Computed values

* Sr₃PtBi₂ in Pnma: r2SCAN+rVV10 (remark: with spin-orbit coupling) energy above the convex hull of competing phases 54 meV per atom
* Mo₂OsB₂ in Pnnm: r2SCAN meta-GGA (remark: with spin-orbit coupling) energy above the convex hull of competing phases 52 meV per atom
* Bi2O2S in Pnnm: HSE06 hybrid DFT (remark: with spin-orbit coupling) energy above the convex hull of competing phases 70 meV per atom
* BaInBi in P3m1: r2SCAN+rVV10 (remark: with spin-orbit coupling) energy above the convex hull of competing phases 61 meV per atom
* KSrTa₂O₆ in P4/mmm: r2SCAN+rVV10 energy above the convex hull of competing phases 2 meV per atom, Fermi-level density of states 0.18 per eV per atom
* ReTeSe in F-43m: r2SCAN meta-GGA (remark: with spin-orbit coupling) energy above the convex hull of competing phases 57 meV per atom